First-principles data

Mg3Ta2Al18 in Fd-3m / r2SCAN meta-GGA / mean energy for a set of vacant lattice sites: 0.91 eV
OsPt7Pd8F48 in R-3 / r²SCAN0 / theoretical density: 6.55 g/cm3 / formation energy with respect to competing phases: -2 meV atom⁻¹
Ba2Ga3Sn in Fmmm / r2SCAN meta-GGA / mean energy for a set of vacant lattice sites: 1.72 eV
Ni7Ta3 in P-1, (011) slab, NM calculation / r2SCAN meta-GGA / specific surface energy: 2.79 J m⁻²
Ge2As2Se5 in P-3m1, vanadium-on-As substitution / r²SCAN+rVV10, against HSE06's band edges / acceptor level above the VBM: 0.18 eV / energy separation between the deepest defect level and the nearest band edge: 0.18 eV
SnPb3S4 in Pm-3m / r²SCAN+rVV10 / formation energy from the elements: -0.61 eV per atom
CuZr2Ge4 in Cmcm, (170) slab / r2SCAN meta-GGA / electron work function: 4.31 eV
Au2SrAs4 in Fddd / r2SCAN meta-GGA / bulk modulus: 42 GPa